Computed values

The solute element Pd at the (111)-oriented free surface of copper (Cu) (Fm-3m) (unreconstructed vicinal (332) surface, close-packed B-type steps (triangular microfacet), terrace width 11.7 Å, one Pd atom per 7.6 Å of step length) was studied in r²SCAN+rVV10 on rescaled PBEsol geometries (remark: this method missed its lab check; the binding is too near zero to tell its sign), where its step binding energy (most stable step site vs. most stable terrace site, positive if the step is favored) equals -0.05 eV, its ΔE_step per unit step length (Pd, terrace → step) equals 6 meV/Å, its log₁₀ of the step/terrace Boltzmann population ratio per site at 25 °C (lowest-energy site of each, dilute limit) equals -0.8, its log₁₀ of the step/terrace Boltzmann population ratio per site at 200 °C (lowest-energy site of each, dilute limit) equals -0.5 and its log₁₀ of the step/terrace Boltzmann population ratio per site at 400 °C (lowest-energy site of each, dilute limit) equals -0.4.